Simulation summary

r²SCAN gives the CuLaOTe(001) surface (space group P4/nmm) (terminated by a half-occupied layer of Cu over Te, from the bulk band edges) a conduction band minimum below the vacuum level of 3.41 eV. r²SCAN with HSE06 band edges gives CdGeN2 (space group I-42d) a p-type doping limit above the VBM of 1.17 eV and a depth of the n-type pinning level below EC of -1.24 eV. r²SCAN gives a V_As (q = 0) center in cubic SiAs₂ (As-rich) a formation energy E_f of 1.27 eV. r²SCAN predicts that the PtY₆S₅(101̄) surface (space group C2/m) (terminated by PtY6S5 over PtY6S5) has a surface relaxation Δz of the outer S atoms (relative to the slab center, outward positive) of 0.09 Å and a surface relaxation Δz of the outer Pt atoms (relative to the slab center, outward positive) of 0.03 Å. r²SCAN gives a dilute Sn impurity in alpha-MoSi₂ (space group I4/mmm) (remark: it replaces Si) a solution energy at the solubility limit of 1.56 eV and a ΔV of 9.4 Å³ per solute atom. r²SCAN+rVV10 gives the NbS₂F₂(001) surface (space group P1̄) (terminated by S over SF₂) a surface relaxation Δz of the outer S atoms (relative to the slab center, outward positive) of 0.02 Å. r²SCAN predicts that the F_S-V_S complex in 2H-MoS₂ (remark: F_S–v_S(+1) has its parts in two layers) has a donor level (+/0) above Ev of 0.15 eV. HSE predicts that a La_Hg center in BeHgS₂ (space group I4̄2d) (remark: further charges may be stable) has a donor level (+/0) above Ev of 2.48 eV, a donor level (+/0) below Ec of 0.02 eV, an acceptor level (0/-) above Ev of 2.48 eV and an acceptor level (0/-) below Ec of 0.01 eV. r²SCAN gives the CaSe₂O₅(011) surface (space group Pbca) (terminated by a half-occupied layer of O over a half-occupied layer of O and Se) a surface energy σ of 0.48 J/m². r²SCAN+rVV10 with HSE06 band edges predicts that a V_Cd center in ZnCd₂Se₂S (space group Cmc2₁) (remark: further charges may be stable) has a transition level (2+/0) above Ev of 0.44 eV, a transition level (2+/0) below Ec of 1.59 eV, a double acceptor level (-/2-) above Ev of 0.99 eV and a double acceptor level (-/2-) below Ec of 1.03 eV. r²SCAN predicts that the InAu₃Mg₂Y₃(010) surface (space group Amm2) (terminated by Mg over YAuIn) has a work function of 3.52 eV. r²SCAN with HSE06 band edges predicts that a Hᵢ center in K₂Si₂O₅ (space group Cc) has a zero-phonon transition energy for hole capture by the q = 0 defect of 4.05 eV, a relaxation energy for hole capture in charge state 0 of 3.66 eV, a mean phonon energy ħω for hole capture at q = 0 of 127 meV and a classical NMP hole-capture barrier (initial charge state 0) of 0.01 eV. r²SCAN gives the Al₁₆Ir₇Sc₆(100) surface (space group Fm3̄m) (terminated by 4 Al over Sc₄Ir₃) a work function of 3.85 eV. r²SCAN predicts that the Hf_Al-Zr_Al complex in α-Al₂O₃ (remark: some electrons of Hf_Al–Zr_Al(-3) may be the host's own) has a triple acceptor level (2-/3-) above Ev of 7.28 eV. r²SCAN with HSE06 band edges predicts that a F_O center in scheelite-type TcKO₄ has a number of unpaired electrons per defect of charge +1 of 0.00 and a number of unpaired electrons per defect of charge 0 of 1. r²SCAN predicts that the Mo₃W(100) surface (space group Fm3̄m) (terminated by a half-occupied layer of Mo over WMo) has an azimuthally averaged tensile surface stress of 2.5 N/m. r²SCAN gives the CrB-type MnB(001) surface (terminated by MnB over MnB) an azimuthally averaged tensile surface stress of 2.8 N/m. r²SCAN gives a V_O (q = 0) center in orthorhombic Ag₂SO₄ (space group Fddd) (O-rich) an unrelaxed formation energy E_f of 3.01 eV and a change in net magnetic moment of 0.0 μB. HSE gives the half-Heusler SnCoTa(311) surface (space group F4̄3m) (terminated by Sn over Ta, from the bulk band edges) a conduction band minimum below the vacuum level of 3.58 eV. r²SCAN with HSE06 band edges gives a F_O center in SrBa₄O₅ (space group I4/m) (Wyck. 2b, frac. coords. 0 0 0.5) a donor level (+/0) above Ev of 3.49 eV and a donor level (+/0) below Ec of 0.00 eV. HSE predicts that the tetragonal double perovskite WCdSr₂O₆(112) surface (space group I4/m) (terminated by 2 O over O, from the bulk band edges) has an ionization energy of 7.12 eV. r²SCAN gives the Ga₅IrU(001) surface (space group P4/mmm) (terminated by 2 Ga over Ir) a work function of 3.97 eV. HSE predicts that C on P's site in CaP (space group P-62m) (site 2e at 0 0 0.3) has a donor level (+/0) above Ev of 0.33 eV, a donor level (+/0) below Ec of 0.67 eV, an acceptor level (0/-) above Ev of 0.82 eV and an acceptor level (0/-) below Ec of 0.18 eV. r²SCAN gives the Zn₄TiZr₅(100) surface (space group P4/mmm) (terminated by 5 Zr over TiZn₄) a work function of 3.75 eV.